BEEF-vdW on rescaled rev-vdW-DF2 geometries run on H substituting for one Ir atom at a depth of 3.5 Å in Si-terminated IrSi(011), axes b < a < c, H sits at the side of the vacancy, whose formation is included (remark: the same calculation in rev-vdW-DF2 missed its lab check on pure metals) finished: substitution energy (H taken from gaseous ½ H2, Ir returned to solid Ir) = 1.89 eV
BEEF-vdW on rescaled rev-vdW-DF2 geometries run on one H atom filling a single Ti vacancy 0.8 Å beneath the Si/Ti-terminated (210) facet of TiSi, axes b < c < a, H sits at the side of the vacancy, whose formation is included (remark: the same calculation in rev-vdW-DF2 missed its lab check on pure metals) finished: substitution energy (H taken from gaseous ½ H2, Ti returned to solid Ti) = 2.74 eV, segregation energy (from the like site 5.1 Å deep, negative if this site is favored) = -0.70 eV
RPBE on rescaled rev-vdW-DF2 geometries run on one Sc atom replacing one Si atom 5.6 Å under the Si-terminated (021) face of ZrSi2, axes c < a < b, Sc relaxes off the site (remark: the same calculation in rev-vdW-DF2 missed its lab check on pure metals) finished: substitution energy (Sc taken from solid Sc, Si returned to solid Si) = 1.28 eV
rev-vdW-DF2 run on Cu(100) with one Cu atom 1.8 Å below the surface replaced by Zr (remark: this method missed its lab check on pure metals) finished: substitution energy (Zr taken from solid Zr, Cu returned to solid Cu) = 0.17 eV, segregation energy (from the like site 5.4 Å deep, negative if this site is favored) = -0.13 eV
rev-vdW-DF2 run on one Sb atom replacing one Sc atom 2.6 Å under the Sc-terminated (010) face of ScSi, axes c < a < b (remark: this method missed its lab check on pure metals) finished: substitution energy (Sb taken from gaseous SbH3 minus 3/2 H2, Sc returned to solid Sc) = 1.57 eV, segregation energy (from the like site 4.8 Å deep, negative if this site is favored) = -0.21 eV
RPBE on rescaled rev-vdW-DF2 geometries run on one Sc atom filling a single Si vacancy 3.0 Å beneath the Co/Si-terminated (100) facet of CoSi (remark: the same calculation in rev-vdW-DF2 missed its lab check on pure metals; the clean slab may be magnetic) finished: substitution energy (Sc taken from solid Sc, Si returned to solid Si) = 0.87 eV
rev-vdW-DF2 run on In_Ni in FM Ni(100) (site depth 5.2 Å) (remark: this method missed its lab check on pure metals) finished: substitution energy (In taken from gaseous InH3 minus 3/2 H2, Ni returned to ferromagnetic solid Ni) = -1.84 eV
r²SCAN+rVV10 on rescaled rev-vdW-DF2 geometries run on Ir occupying a single Si vacancy 0.6 Å below the δ-Ni2Si(100) surface with Ni termination, axes b < a < c (remark: the same calculation in rev-vdW-DF2 missed its lab check on pure metals; the clean slab may be magnetic) finished: substitution energy (Ir taken from solid Ir, Si returned to solid Si) = 2.56 eV
BEEF-vdW on rescaled rev-vdW-DF2 geometries run on Br at one Si site 5.1 Å deep in the Si-terminated C49-TiSi2(021) slab, axes a < c < b (remark: the same calculation in rev-vdW-DF2 missed its lab check on pure metals; the real surface would probably be partly covered by its own adatoms) finished: substitution energy (Br taken from gaseous HBr minus ½ H2, Si returned to solid Si) = 3.07 eV
r²SCAN run on La on Ni's site in amorphous Ni55W45, mean over sites (remark: not checked against measurements; a learned potential made the glass) finished: substitution energy (against bulk La and bulk Ni) = 3.05 eV
rev-vdW-DF2 run on Rh in place of one Ti atom in the top plane of the Ti(0001) surface (remark: this method missed its lab check on pure metals; magnetic, but relaxed without spin) finished: substitution energy (Rh taken from solid Rh, Ti returned to solid Ti) = -1.45 eV, segregation energy (from the like site 4.5 Å deep, negative if this site is favored) = -0.36 eV
r²SCAN run on amorphous Ta40W35Si25 with one Ta atom replaced by Zr, mean over sites (remark: not checked against measurements; a learned potential made the glass; only 2 sites gave a value) finished: substitution energy (against bulk Zr and bulk Ta) = 0.03 eV
BEEF-vdW on rescaled rev-vdW-DF2 geometries run on Zr substituted for one Mo atom 2.3 Å beneath the Mo/Si-terminated tetragonal MoSi2(110) surface (remark: the same calculation in rev-vdW-DF2 missed its lab check on pure metals) finished: substitution energy (Zr taken from solid Zr, Mo returned to solid Mo) = 0.94 eV, segregation energy (from the like site 4.6 Å deep, negative if this site is favored) = -0.13 eV
r²SCAN+rVV10 on rescaled rev-vdW-DF2 geometries run on Sn in place of one Ru atom 2.3 Å below the Ru(10-11) surface (remark: the same calculation in rev-vdW-DF2 missed its lab check on pure metals) finished: substitution energy (Sn taken from solid α-Sn, Ru returned to solid Ru) = 0.93 eV, segregation energy (from the like site 4.4 Å deep, negative if this site is favored) = 0.25 eV
RPBE on rescaled rev-vdW-DF2 geometries run on Ir in place of one Al atom in the top plane of the Al-terminated RuAl(100) surface (remark: the same calculation in rev-vdW-DF2 missed its lab check on pure metals) finished: substitution energy (Ir taken from solid Ir, Al returned to solid Al) = 2.15 eV, segregation energy (from the like site 5.8 Å deep, negative if this site is favored) = 0.05 eV
BEEF-vdW on rescaled rev-vdW-DF2 geometries run on Mo(110) with one Mo atom 2.1 Å below the surface replaced by H, H sits at the side of the vacancy, whose formation is included (remark: the same calculation in rev-vdW-DF2 missed its lab check on pure metals; metastable, as the impurity lies lower away from the site) finished: substitution energy (H taken from gaseous ½ H2, Mo returned to solid Mo) = 2.72 eV, segregation energy (from the like site 4.4 Å deep, negative if this site is favored) = -0.02 eV
RPBE on rescaled rev-vdW-DF2 geometries run on one Sc dopant at a first-layer Rh lattice site of the Rh(100) slab (remark: the same calculation in rev-vdW-DF2 missed its lab check on pure metals) finished: substitution energy (Sc taken from solid Sc, Rh returned to solid Rh) = -2.48 eV, segregation energy (from the like site 3.7 Å deep, negative if this site is favored) = -0.66 eV
r²SCAN+rVV10 on rescaled rev-vdW-DF2 geometries run on Ta substituting for one N atom 4.3 Å below the (100) surface of TiN, Ta relaxes off the site (remark: the same calculation in rev-vdW-DF2 missed its lab check on pure metals) finished: substitution energy (Ta taken from solid Ta, N returned to gaseous NH3 minus 3/2 H2) = 11.96 eV
rev-vdW-DF2 run on one S atom filling a single Ti vacancy 5.1 Å beneath the Si/Ti-terminated (0001) facet of Ti5Si3, S relaxes off the site (remark: this method missed its lab check on pure metals) finished: substitution energy (S taken from gaseous H2S minus H2, Ti returned to solid Ti) = 0.12 eV
rev-vdW-DF2 run on N-terminated ε-TaN(10-11) with Mg in place of one N atom 2.4 Å below the surface, Mg relaxes off the site (remark: this method missed its lab check on pure metals; metastable, as the impurity lies over 1 eV lower away from the site) finished: substitution energy (Mg taken from solid Mg, N returned to gaseous NH3 minus 3/2 H2) = 8.25 eV
RPBE on rescaled rev-vdW-DF2 geometries run on W(110) with one W atom 2.2 Å below the surface replaced by Sc (remark: the same calculation in rev-vdW-DF2 missed its lab check on pure metals) finished: substitution energy (Sc taken from solid Sc, W returned to solid W) = 0.27 eV, segregation energy (from the like site 4.4 Å deep, negative if this site is favored) = 0.09 eV
r²SCAN run on amorphous W2C with one W atom replaced by Hf, mean over sites (remark: not checked against measurements; a learned potential made the glass) finished: substitution energy (against bulk Hf and bulk W) = -1.30 eV
RPBE on rescaled rev-vdW-DF2 geometries run on Sc substituting for one Ti atom at a depth of 1.3 Å in Al-terminated γ-TiAl(110), indices of the four-atom cell (remark: the same calculation in rev-vdW-DF2 missed its lab check on pure metals) finished: substitution energy (Sc taken from solid Sc, Ti returned to solid Ti) = 0.10 eV, segregation energy (from the like site 4.2 Å deep, negative if this site is favored) = -0.18 eV